With revTPSS, we obtain for pyrite-type RuO₂ (remark: doubtful: it includes the strain energy of another functional's geometry) a formation energy of -0.93 eV per atom. In experiments on RuO2 (P42/mnm), the formation enthalpy is -305 kJ/mol.